Computed values

polar orthorhombic (Pca21) Hf0.5Zr0.5O2 with Ce on 6.25% of the cation sites, (111) film at -1% biaxial strain, one quasi-random Hf15Zr15Ce2O64 cell, uniform polarization reversal through the tetragonal structure; HSE06 on r2SCAN+rVV10 geometries; calculated band gap Eg (at the transition state): 4.22 eV